Simulation summary

KMgAlAs2 (space group P2_1/c, #14) by hybrid DFT (HSE06) => calculated band gap 2.23 eV
ZB InP by an optimally tuned hybrid with spin-orbit coupling => calculated band gap 1.58 eV [experiment: band gap 1.35 eV (sphalerite, at Γ)]
ZnAlON (space group I212121) by r2SCANh => calculated band gap 3.13 eV
TlNbSe3 (space group Pnma, #62) by hybrid DFT (HSE06) => calculated band gap 0.54 eV